DFT results

Compound & Space group & Method & Remark & net magnetization [μ_B/atom] \\
\hline
Fe$_{3}$Se$_{4}$S$_{2}$ & Pm & r2SCAN & - & 0.0 \\
BaCuSeF & P4/nmm & r2SCAN+rVV10 & - & 0.0 \\
Ta6NbW3 & P4/mmm & r2SCAN & - & 0.0 \\
Gd3InO6 & R-3 & r2SCAN & - & 0.0 \\
Ti4C3Bi & P63/mmc & r2SCAN & - & 0.0 \\
Cu$_{16}$Cd$_{7}$Sn$_{8}$WTe$_{16}$S$_{16}$ & Cm & r2SCAN+rVV10 & - & 0.0 \\
La2Ce2O7 & Fd-3m & HSE06 & - & 0.0 \\
HZO & Cmmm & HSEsol & - & 0.0 \\
LuCoC$_{2}$ (lutetium cobalt carbide) & Amm2 & r2SCAN & - & 0.0 \\
intermetallic Zr$_{3}$Ga$_{2}$ & P4/mbm & r2SCAN & - & 0.0 \\
Na$_{3}$AlAs$_{2}$ (sodium aluminum arsenide) & Ibam & r2SCAN & - & 0.0 \\
Fe3Al2 & R-3m & r2SCAN & - & 1.3 \\
6H-SiC & P63mc & HSE06 & - & 0.0 \\
K$_{3}$GdI$_{6}$ (potassium gadolinium iodide) & P2$_{1}$/c & r2SCAN+rVV10 & the magnetic order is undecided & 0.7 \\
intermetallic Cr$_{2}$Mn$_{3}$Ga & P-3m1 & r2SCAN & - & 0.8 \\
Cs$_{2}$Zr$_{3}$Te$_{6}$ (cesium zirconium telluride) & C2/m & r2SCAN & - & 0.0 \\